{"compound": "RbScC2S4O2", "space_group": "P-1", "method": "PBEsol", "static permittivity": 10.6}
{"compound": "Ru3As7P5", "space_group": "P1", "system": "+2% uniaxial strain along [010]", "method": "PBEsol", "remark": "doubtful", "static permittivity": 26.2}
{"compound": "BiSrBO4", "space_group": "#12", "method": "PBEsol", "static permittivity": 34.8}
{"compound": "cesium gold chloride CsAuCl6", "space_group": "#148", "method": "r2SCAN+D3(BJ)-ATM", "static permittivity": 5.9}
{"compound": "CsRbBi2S4", "space_group": "C2", "method": "PBEsol", "static permittivity": 13.6}
{"compound": "Al8NP7", "space_group": "#115", "method": "PBEsol", "remark": "doubtful", "static permittivity": 11.3}
{"compound": "TlHF2", "space_group": "#166", "method": "r2SCAN", "remark": "doubtful: two programs disagree under PBEsol", "static permittivity": 21.8}
{"compound": "BeRb2Cs2AsP", "space_group": "#160", "method": "r2SCAN", "static permittivity": 8.5}
{"compound": "AlNaAsH", "space_group": "#186", "system": "pressure: 3 GPa", "method": "PBEsol+D3(BJ)-ATM", "static permittivity": 9.9}
{"compound": "cesium indium sulfide CsInS2", "space_group": "#140", "method": "PBEsol", "static permittivity": 8.3}
{"compound": "potassium gallium fluoride K2GaF5", "space_group": "#123", "system": "cell parameters taken from K2AlF5", "method": "r2SCAN", "static permittivity": 5.1}
{"compound": "Sr4N2BrI", "space_group": "R-3m", "method": "r2SCAN", "static permittivity": 13.9}
{"compound": "Zn3MgSe3Te", "space_group": "#8", "method": "PBEsol", "remark": "doubtful", "static permittivity": 10.0}
{"compound": "Ruddlesden-Popper ZrBa2O4", "method": "r2SCAN+D3(BJ)", "static permittivity": 33.5}
{"compound": "cesium potassium gold phosphide CsKAuP", "space_group": "#11", "method": "r2SCAN", "remark": "doubtful", "static permittivity": 12.6}
{"compound": "magnesium indium gallium oxide Mg2In3GaO8", "space_group": "#166", "system": "biaxial ε∥ = -2.4%, (11-20) plane", "method": "PBEsol", "static permittivity": 9.8}
{"compound": "Mg2SiGeAs4", "space_group": "#82", "method": "PBEsol", "remark": "doubtful", "static permittivity": 13.5}
{"compound": "indium aluminum phosphide In3Al2P5", "space_group": "#119", "system": "biaxial ε∥ = -2%, (001) plane", "method": "PBEsol", "remark": "doubtful", "static permittivity": 12.3}
{"compound": "SrAs2Se2S2", "space_group": "#1", "method": "PBEsol", "remark": "doubtful", "static permittivity": 21.2}
{"compound": "Sc2Hf2O5Se2", "space_group": "I4/mmm", "method": "r2SCAN+D3(BJ)", "static permittivity": 24.1}
{"compound": "CuK4CsO2Se", "space_group": "#123", "system": "+1.5% [001] uniaxial strain", "method": "PBEsol", "remark": "doubtful", "static permittivity": 9.3}
{"compound": "Lu2CdSiO6", "space_group": "#148", "method": "r2SCAN", "static permittivity": 14.6}
{"compound": "Rb2YScSeS3", "space_group": "Pm", "method": "PBEsol", "static permittivity": 13.9}
{"compound": "Be2KBO3F2", "space_group": "#155", "system": "biaxial ε∥ = -2.25%, (10-10) plane", "method": "r2SCAN", "static permittivity": 5.0}